Calculated properties

At the HSE06 hybrid DFT level, Hf$_{2}$ZrGa$_{3}$ (Cmmm, orthorhombic) shows a θ$_{D}$ from elastic constants of 320.8 K.

According to DFT (PBEsol), ordered CuIn$_{0.5}$Ga$_{0.5}$O$_{2}$ (C2/m, monoclinic) has a θ$_{D}$ from elastic constants of 396.4 K.

According to r2SCAN meta-GGA, Pd$_{6}$AgAu$_{3}$Sb$_{2}$ (Cm, monoclinic) (remark: doubtful: it relaxed to a cell whose proportions differ from the given one's by over 8%) has a θ$_{D}$ from elastic constants of 181.6 K.

According to r2SCAN meta-GGA, PtAg5 (Cmmm) has a θ$_{D}$ from elastic constants of 226.2 K.

According to vdW-DF3-opt1, TiV$_{3}$ (P4/mmm, tetragonal) has a θ$_{D}$ from elastic constants of 294.1 K.

At the MACE-MPA-0 (machine-learned potential) level, Zn$_{2}$Hf$_{2}$S$_{5}$O (P1, triclinic) shows a θ$_{D}$ from elastic constants of 281.6 K.

At the HSE06 hybrid DFT level, Ta$_{2}$MoIr (P4/mmm, tetragonal) shows a θ$_{D}$ from elastic constants of 309.9 K.

According to PET-OMat-S (machine-learned potential), In3SiCN3 (Pm) has a θ$_{D}$ from elastic constants of 462.1 K.

At the DFT (PBEsol) level, Ge$_{3}$C (P6$_{3}$mc, hexagonal) shows a θ$_{D}$ from elastic constants of 379.8 K.

According to PET-OMat-S (machine-learned potential), InAl2NAs2 (Cm) has a θ$_{D}$ from elastic constants of 356.4 K.

At the DFT (PBEsol) level, In$_{2}$GaAs$_{2}$Bi (Cm, monoclinic) shows a θ$_{D}$ from elastic constants of 208.8 K.

According to HSE06 hybrid DFT, IrCu (R$\bar{3}$m, rhombohedral) has a θ$_{D}$ from elastic constants of 350.3 K.

According to DFT (PBEsol), Hf$_{3}$NbC$_{4}$ (Pmmm, orthorhombic) has a θ$_{D}$ from elastic constants of 598.2 K.

According to DFT (PBEsol), AgNaCdSiS$_{4}$ (I$\bar{4}$, tetragonal) has a θ$_{D}$ from elastic constants of 240.1 K.

According to PET-OMat-S (machine-learned potential), Cr$_{5}$NiPt$_{2}$N$_{2}$ (I4/mmm, tetragonal) has a θ$_{D}$ from elastic constants of 457.9 K.

At the DFT (PBEsol) level, PtCu$_{2}$Al (I$\bar{4}$m2, tetragonal) shows a θ$_{D}$ from elastic constants of 323.5 K.

At the DFT (PBEsol) level, RbLaSTe (R3m, rhombohedral) shows a θ$_{D}$ from elastic constants of 203.6 K.

According to PET-OMAD-S+D3(BJ) (machine-learned potential), ordered AlP$_{0.5}$As$_{0.25}$Sb$_{0.25}$ (Pmm2, orthorhombic) has a θ$_{D}$ from elastic constants of 374.6 K.

According to HSE06 hybrid DFT, InB$_{3}$As$_{2}$Sb$_{2}$ (P$\bar{4}$m2, tetragonal) has a θ$_{D}$ from elastic constants of 424.5 K.

At the DFT (PBEsol) level, TiMo5AlAg (Pmm2) shows a θ$_{D}$ from elastic constants of 421.3 K.

According to PET-OMAD-S (machine-learned potential), GaAlSe$_{3}$ (Cc, monoclinic) has a θ$_{D}$ from elastic constants of 250.9 K.

According to HSE06 hybrid DFT, Ga$_{3}$AlN$_{3}$P (P3m1, trigonal) has a θ$_{D}$ from elastic constants of 570.3 K.

At the DFT (PBEsol) level, ordered PbSe$_{0.5}$S$_{0.25}$Te$_{0.25}$ (Cmmm, orthorhombic) shows a θ$_{D}$ from elastic constants of 203.4 K.

According to HSE06 hybrid DFT, Ta$_{2}$Pb (I4/mmm, tetragonal) has a θ$_{D}$ from elastic constants of 283.8 K.

At the DFT (PBEsol) level, ordered In$_{0.8}$Al$_{0.2}$P$_{0.2}$As$_{0.8}$ (I$\bar{4}$m2, tetragonal) shows a θ$_{D}$ from elastic constants of 268.2 K.

According to PET-MAD-S 1.6 (machine-learned potential), CsAg$_{2}$Bi (Pmmn, orthorhombic) has a θ$_{D}$ from elastic constants of 115.0 K.

At the DFT (PBEsol) level, HfPb2GeO8 (Cmm2) shows a θ$_{D}$ from elastic constants of 422.5 K.

At the DFT (PBEsol) level, Au$_{2}$PdSn (I$\bar{4}$m2, tetragonal) shows a θ$_{D}$ from elastic constants of 148.4 K.

At the DFT (PBEsol) level, CsNaMgO2 (C2/c) shows a θ$_{D}$ from elastic constants of 293.5 K.

At the HISS level, LiAgO (Cmmm, orthorhombic) shows a θ$_{D}$ from elastic constants of 381.8 K.

According to DFT (PBEsol), TaNbMoRh (P4mm, tetragonal) has a θ$_{D}$ from elastic constants of 343.8 K.

At the HSE06 hybrid DFT level, Rb$_{4}$MgP$_{2}$ (R$\bar{3}$m, rhombohedral) shows a θ$_{D}$ from elastic constants of 158.4 K.